Computed values

## BaMgBiF (barium magnesium bismuth fluoride) [P4/nmm], La-for-Ba substitution (LaBa)
r2SCAN+rVV10 with HSE06 band edges results
remark: further charges may be stable
unpaired electrons (charge +1): 0.00
unpaired electrons (charge 0): 1

## Ag₂MgGeO₄ [I-4], vacant Ge site (VGe)
r2SCAN with HSE06 band edges results
remark: further charges may be stable
unpaired electrons (charge +2): 0.00
unpaired electrons (charge +1): 1
unpaired electrons (charge 0): 2
unpaired electrons (charge -1): 3

## SrCrO4 [I41/a], La on Sr's site
r2SCAN with HSE06 band edges results
remark: further charges may be stable
unpaired electrons (charge +1): 0.00
unpaired electrons (charge 0): 1

## BiGaTe (bismuth gallium telluride) [Cm], N-for-Te substitution (NTe), site 2a at 0.25 0 0.68
r2SCAN+rVV10 with HSE06 band edges results
unpaired electrons (charge 0): 1
unpaired electrons (charge -1): 0.00

## bytízite (Cu₃SbSe₃), antisite Sb on the Se sublattice (SbSe), site 4c at 0.01 0.25 0.36
r2SCAN with HSE06 band edges results
unpaired electrons (charge 0): 1
unpaired electrons (charge -1): 0.00

## Ga2Si2O7 [P21/c], F on O's site, site 4e at 0.3 0.51 0.15
r2SCAN with HSE06 band edges results
unpaired electrons (charge +1): 0.00
unpaired electrons (charge 0): 1
unpaired electrons (charge -1): 0.00

## La₃AgSiSe₇ [P6₃], Zr-for-La substitution (ZrLa)
r2SCAN with HSE06 band edges results
unpaired electrons (charge +1): 0.00
unpaired electrons (charge 0): 1

## BaLaAuSeS₂ [Cmcm], N-for-Se substitution (NSe)
r2SCAN+rVV10 with HSE06 band edges results
unpaired electrons (charge +1): 0.00
unpaired electrons (charge 0): 1
unpaired electrons (charge -1): 0.00

## AlV₃O₉ (aluminum vanadium oxide) [C2/c], vacant Al site (Va_Al)
r2SCAN with HSE06 band edges results
unpaired electrons (charge +3): 0.00
unpaired electrons (charge +2): 1
unpaired electrons (charge +1): 0.00
unpaired electrons (charge 0): 1
unpaired electrons (charge -1): 0.00
unpaired electrons (charge -3): 0.00

## LaCuOSe [P4/nmm], Zr on La's site
r2SCAN with HSE06 band edges results
remark: further charges may be stable
unpaired electrons (charge +1): 0.00
unpaired electrons (charge 0): 1

## Ba₂TiSnO₆ (barium titanium tin oxide) [Fm-3m], antisite Ti on the Sn sublattice (TiSn)
r2SCAN with HSE06 band edges results
remark: further charges may be stable
unpaired electrons (charge +2): 0.00
unpaired electrons (charge 0): 0.00
unpaired electrons (charge -1): 1
unpaired electrons (charge -2): 2

## wurtzite-derived BeSiN₂, antisite Be on the Si sublattice (BeSi)
r2SCAN with HSE06 band edges results
unpaired electrons (charge -1): 1
unpaired electrons (charge -2): 0.00

## H-type La2Si2O7 [P-1], C on O's site, site 2i at 0.3 0.9 0.98
r2SCAN with HSE06 band edges results
remark: further charges may be stable
unpaired electrons (charge +4): 0.00
unpaired electrons (charge +3): 1
unpaired electrons (charge +1): 1
unpaired electrons (charge 0): 0.00
unpaired electrons (charge -1): 1
unpaired electrons (charge -2): 0.00

## Na₂Ta₄O₁₁ (sodium tantalum oxide) [R-3c], W-for-Ta substitution (WTa), site 6b at 0 0 0
r2SCAN with HSE06 band edges results
unpaired electrons (charge +1): 0.00
unpaired electrons (charge 0): 1
unpaired electrons (charge -1): 2
unpaired electrons (charge -2): 3

## Li₃TlTiS₄ (lithium thallium titanium sulfide) [P-43m], Mg-for-Li substitution (MgLi)
r2SCAN+rVV10 with HSE06 band edges results
unpaired electrons (charge +1): 0.00
unpaired electrons (charge 0): 1

## Ag₂GaBO₄ [I-4], B self-interstitial (Bᵢ)
r2SCAN with HSE06 band edges results
remark: further charges may be stable
unpaired electrons (charge +3): 0.00
unpaired electrons (charge +2): 1
unpaired electrons (charge +1): 0.00

## CuMgInTe₃ (copper magnesium indium telluride) [Cm], F-for-Te substitution (FTe), site 2a at 0.84 0 0.6
r2SCAN+rVV10 with HSE06 band edges results
unpaired electrons (charge +1): 0.00
unpaired electrons (charge 0): 1
unpaired electrons (charge -1): 0.00

## Sr3Ga2P4 [C2/c], Fe on Ga's site
r2SCAN with HSE06 band edges results
unpaired electrons (charge +1): 4
unpaired electrons (charge 0): 5
unpaired electrons (charge -1): 4
unpaired electrons (charge -2): 3

## LiNb₃O₈ (lithium niobium oxide) [Cmcm], H interstitial defect (Hᵢ)
r2SCAN with HSE06 band edges results
remark: further charges may be stable
unpaired electrons (charge +1): 0.00
unpaired electrons (charge 0): 1

## Ca₃WO₆ (calcium tungsten oxide) [R-3], La-for-Ca substitution (LaCa)
r2SCAN with HSE06 band edges results
remark: further charges may be stable
unpaired electrons (charge +1): 0.00
unpaired electrons (charge 0): 1

## orthorhombic GeS2 [Fdd2], S vacancy, site 16b at 0.06 0.37 0.82
r2SCAN+rVV10 with HSE06 band edges results
unpaired electrons (charge +2): 0.00
unpaired electrons (charge 0): 0.00
unpaired electrons (charge -1): 1
unpaired electrons (charge -2): 0.00

## CaTiGeO₅ [C2/c], vacant O site (VO), site 4e at 0 0.07 0.25
r2SCAN with HSE06 band edges results
remark: further charges may be stable; By its imaginary polar vibration the perfect crystal would distort at 0 K, and these numbers are for the undistorted form
unpaired electrons (charge +2): 0.00
unpaired electrons (charge +1): 1

## MgHgZn₂S₄ (magnesium mercury zinc sulfide) [I-42m], vacant Zn site (VZn)
r2SCAN with HSE06 band edges results
remark: further charges may be stable
unpaired electrons (charge +3): 1
unpaired electrons (charge +2): 0.00
unpaired electrons (charge 0): 0.00
unpaired electrons (charge -1): 1
unpaired electrons (charge -2): 0.00

## Be₂SnSiAs₄ [I-4], Sb-for-Sn substitution (SbSn)
r2SCAN with HSE06 band edges results
unpaired electrons (charge +1): 0.00
unpaired electrons (charge 0): 1

## anti-bixbyite Mg₃As₂, Li-for-Mg substitution (LiMg)
r2SCAN with HSE06 band edges results
remark: further charges may be stable
unpaired electrons (charge 0): 1
unpaired electrons (charge -1): 0.00

## zincblende ZnTe, Ti-for-Zn substitution (TiZn)
r2SCAN+rVV10 with HSE06 band edges results
unpaired electrons (charge +2): 0.00
unpaired electrons (charge +1): 1
unpaired electrons (charge 0): 2

## BiGaTeO₆ [P312], antisite Ga on the Bi sublattice (GaBi)
r2SCAN with HSE06 band edges results
unpaired electrons (charge 0): 0.00
unpaired electrons (charge -1): 1
unpaired electrons (charge -2): 0.00

## 2H-ZnS, Li-for-Zn substitution (LiZn)
r2SCAN with HSE06 band edges results
remark: further charges may be stable
unpaired electrons (charge 0): 1
unpaired electrons (charge -1): 0.00

## InAlP₂ (indium aluminum phosphide) [I-42d], Al self-interstitial (Alᵢ)
r2SCAN with HSE06 band edges results
remark: further charges may be stable
unpaired electrons (charge +3): 0.00
unpaired electrons (charge +2): 1
unpaired electrons (charge +1): 0.00

## Bi₂CuSbO₆ [P2₁/c], vacant Bi site (VBi)
r2SCAN with HSE06 band edges results
remark: further charges may be stable
unpaired electrons (charge -2): 1
unpaired electrons (charge -3): 0.00

## SrCaF4 [R-3m], S on F's site, site 6c at 0 0 0.13
r2SCAN with HSE06 band edges results
remark: further charges may be stable
unpaired electrons (charge +3): 0.00
unpaired electrons (charge +2): 1
unpaired electrons (charge +1): 0.00
unpaired electrons (charge 0): 1
unpaired electrons (charge -1): 0.00

## ScAl3N4 [Cm], N on Al's site, site 2a at 0.49 0 0.49
r2SCAN with HSE06 band edges results
unpaired electrons (charge +2): 0.00
unpaired electrons (charge 0): 0.00
unpaired electrons (charge -1): 1
unpaired electrons (charge -2): 0.00
unpaired electrons (charge -3): 1
unpaired electrons (charge -4): 0.00